Calculated properties

| crystal | case | functional | remark | isotropic ²⁷Al hyperfine coupling a [MHz] | axial ²⁷Al hyperfine coupling b (A∥ = a + 2b) [MHz] |
|---|---|---|---|---|---|
| sapphire (Al2O3) | calcium-zinc pair (CaAl–ZnAl), charge -1, spin 1/2, about C1 symmetry, nucleus: Al with 6 O at 1.85 to 1.96 Å, 1.91 Å from the atom with the most spin | PBEsol on HSE06 geometries | the isotropic part lacks core polarization | -9.14 | 1.61 |
| AlN | lithium-oxygen pair (LiAl–ON), charge +1, spin 1, about Cs symmetry, nucleus: Al with 4 N at 1.87 to 1.92 Å, 1.92 Å from the atom with the most spin, mean of 2 alike | PBEsol on HSE06 geometries | the isotropic part lacks core polarization | -9.17 | 0.79 |